transition-state theory on r2SCAN+rVV10 predicts that bis(cyclopentadienyl)ruthenium adsorbed on bare amorphous HfO2 surface (simulation cell cross-section 1.19 nm²) (remark: one patch of a glass that a learned potential made) has an Arrhenius E_a for molecular desorption at 250 °C of 1.10 eV, a log10 of the prefactor of molecular desorption in s⁻¹ at 250 °C of 16.7, a decadic logarithm of the molecular desorption rate constant in s⁻¹ at 150 °C of 3.6, a decadic logarithm of the molecular desorption rate constant in s⁻¹ at 250 °C of 6.1, a decadic logarithm of the molecular desorption rate constant in s⁻¹ at 350 °C of 7.8 and a decadic logarithm of the molecular desorption rate constant in s⁻¹ at 450 °C of 9.0.

transition-state theory on rev-vdW-DF2//r2SCAN+rVV10 predicts that H2 adsorbed on amorphous SiO2 at an OH density of 4.1 per nm² on which Ru(cymene)(chd) has bound as O-Ru(cymene)(chd·H)* by taking H from a surface O-H* (simulation cell cross-section 1.45 nm²) (remark: not checked against measurements; one patch of a glass that a learned potential made; the precursor's own reaction is doubtful; the slab has a lower form) has an Arrhenius E_a for molecular desorption at 250 °C of 0.04 eV, a decadic logarithm of the molecular desorption rate constant in s⁻¹ at 150 °C of 11.5, a decadic logarithm of the molecular desorption rate constant in s⁻¹ at 250 °C of 11.7, a decadic logarithm of the molecular desorption rate constant in s⁻¹ at 350 °C of 11.7 and a decadic logarithm of the molecular desorption rate constant in s⁻¹ at 450 °C of 11.7.

transition-state theory on rev-vdW-DF2//r2SCAN+rVV10 predicts that Mo(CO)6 adsorbed on a full inhibitor layer of trichloro(propyl)silane (bound by Si(nPr)Cl3 → SiC3H7Cl2* + Cl*; 1.7 per nm²) on bare TiN(100) (1.78 nm² cell) (remark: not checked against measurements; with estimated vibrations) has an Arrhenius E_a for molecular desorption at 250 °C of 0.83 eV, a decadic logarithm of the molecular desorption rate constant in s⁻¹ at 150 °C of 8.9, a decadic logarithm of the molecular desorption rate constant in s⁻¹ at 250 °C of 10.9 and a decadic logarithm of the molecular desorption rate constant in s⁻¹ at 350 °C of 12.1.

transition-state theory on rev-vdW-DF2//r2SCAN+rVV10 gives MoCl5 adsorbed on a full inhibitor layer of butanethiol (bound by BuSH → C4H9S* + ½ H2; 5.3 per nm²), less one molecule per cell, on (110) face of tungsten with a half monolayer of atomic oxygen adsorbed in threefold hollow positions (2×1 periodicity) (simulation cell cross-section 1.70 nm²) (remark: not checked against measurements; each molecule is taken to wait as the bound ion; the adsorbed precursor is ionized, so this holds only at about one per cell; the reference layer relaxed to a lower form; with estimated vibrations) an Arrhenius E_a for molecular desorption at 400 °C of 1.26 eV, a decadic logarithm of the molecular desorption rate constant in s⁻¹ at 250 °C of 4.7, a decadic logarithm of the molecular desorption rate constant in s⁻¹ at 400 °C of 7.4 and a decadic logarithm of the molecular desorption rate constant in s⁻¹ at 550 °C of 9.1.